DFT results

With B3LYP-D4/C-PCM, we obtain for the transition state in the aqueous cleavage of the Mo-O bond of MoO2(OH)-OMoO2OH (a cluster model of MoO3) by OH⁻ (4 further explicit waters, etchant at 1 mol/L, hydrolysis; at this point: Mo-O breaks) a Mo–O_LG distance (LG: leaving group) of 2.997 angstrom and an imag. freq. (abs. value) of 56 cm-1.